CuAl (#187) | LDA | density of states within about 0.2 eV of the Fermi level 0.226 states/eV per atom | mean Fermi velocity 8.147 10⁵ m/s